Simulation summary

C at the Σ9 (111)/(-1-15)[1-10] asymmetric tilt grain boundary in fcc Cu, one solute atom per 1.00 nm²
functional: RPBE
remark: the same calculation in r2SCAN missed its lab check
lowest segregation energy, referenced to an interstitial site in bulk Cu (negative values favour segregation): -0.48 eV